W2V2CN3 (Fmm2, No. 42), O_N center (next to 4 V and 2 W), 1 of 9 replaced by AM05 => near-Fermi-level density of states (DOS, window half-width ≈ 0.4 eV) 0.398 states/eV per atom